Computed values

With harmonic transition-state theory on rev-vdW-DF2, we obtain for Si2H6(ads) → SiH3SiH2(ads) + H(ads) on Si-terminated tetragonal WSi2(112), CH3-precovered at 4.8 nm⁻² (surface cell area 1.24 nm²) (remark: this method missed its lab check on clean surfaces' barriers; the layer rearranges into a higher form than its reference, and a lower one may exist) a log10 of the backward rate constant in site⁻¹ s⁻¹ at 300 °C and unit coverages of 7.4. With r²SCAN+rVV10, we obtain for interstitial Co in Mg3CdTe4 (P-43m) (an ordered alloy) a Bader charge of the Co atom in charge state +2 of 0.56 e, a Bader charge of the Co atom in charge state +1 of 0.30 e and a Bader charge of the Co atom in charge state -1 of -0.20 e.